Computed values

With transition-state theory on r2SCAN+rVV10, we obtain for an isolated Au adatom at the B-type step (triangular microfacet) on Ag(111) (remark: this method missed its lab check on barriers; the prefactor is assumed, and may be tenfold off; only a scale, as the barrier is under 3 kT) a per-path rate constant for interlayer exchange down the step at 250 °C of 7.1e+10 s⁻¹ and a per-path rate constant for interlayer exchange down the step at 400 °C of 1.3e+11 s⁻¹.

Calculations on a single Mo adatom at a B step (with a triangular microfacet) of Pd(111) with transition-state theory on r2SCAN+rVV10 with PBEsol's prefactor (remark: this method missed its lab check on barriers; the adatom is metastable, as it's lower once it enters or rearranges the surface; functionals disagree on its spin; the slab's magnetism may be an artefact; the prefactor is assumed, and may be tenfold off; only a scale, as the barrier is under 3 kT) yield a per-path rate constant for interlayer exchange down the step at 25 °C of 4.2e+12 s⁻¹, a per-path rate constant for interlayer exchange down the step at 100 °C of 4.3e+12 s⁻¹, a per-path rate constant for interlayer exchange down the step at 250 °C of 4.3e+12 s⁻¹ and a per-path rate constant for interlayer exchange down the step at 400 °C of 4.4e+12 s⁻¹.

With transition-state theory on RPBE, we obtain for a single Mg adatom at a type-A step edge (square microfacet) of Ni(111) (remark: the same calculation in r2SCAN+rVV10 missed its lab check on barriers; the prefactor is assumed, and may be tenfold off) a per-path rate constant for interlayer exchange down the step at 25 °C of 0.54 s⁻¹, a per-path rate constant for interlayer exchange down the step at 100 °C of 180 s⁻¹, a per-path rate constant for interlayer exchange down the step at 250 °C of 140000 s⁻¹ and a per-path rate constant for interlayer exchange down the step at 400 °C of 5.4e+06 s⁻¹.

Calculations on an isolated Cu adatom at the B-type step (triangular microfacet) on Zn(0001) with transition-state theory on PBEsol with r2SCAN+rVV10's prefactor (remark: the same calculation in r2SCAN+rVV10 missed its lab check on barriers; the prefactor is assumed, and may be tenfold off; only a scale, as the barrier is under 3 kT) yield a per-path rate constant for interlayer exchange down the step at 25 °C of 7.8e+11 s⁻¹, a per-path rate constant for interlayer exchange down the step at 100 °C of 9.9e+11 s⁻¹, a per-path rate constant for interlayer exchange down the step at 250 °C of 1.3e+12 s⁻¹ and a per-path rate constant for interlayer exchange down the step at 400 °C of 1.5e+12 s⁻¹.

Calculations on Al/Ta(110), single adatom at a close-packed step with transition-state theory on PBEsol (remark: the same calculation in r2SCAN+rVV10 missed its lab check on barriers; the prefactor is assumed, and may be tenfold off) yield a per-path rate constant for interlayer exchange down the step at 25 °C of 3000 s⁻¹, a per-path rate constant for interlayer exchange down the step at 100 °C of 210000 s⁻¹, a per-path rate constant for interlayer exchange down the step at 250 °C of 2.7e+07 s⁻¹ and a per-path rate constant for interlayer exchange down the step at 400 °C of 3.9e+08 s⁻¹.